{"formula": "CuBiO3", "sg": "Pnma", "xc": "HISS", "remark": "doubtful", "computed band gap Eg [eV]": 0.51}
{"formula": "FeAlGe", "sg": "P4/nmm", "case": "(001) surface, 16.4 Å film", "xc": "AM05", "computed band gap Eg [eV]": 0.00}
{"formula": "RbK5As2(11-20) surface", "sg": "P3m1", "case": "slab thickness = 8.7 Å", "xc": "DFT-HSE06", "computed band gap Eg [eV]": 0.20}
{"formula": "CdAl4As4Se", "sg": "Cm", "xc": "DFT-HSE06", "computed band gap Eg [eV]": 2.24}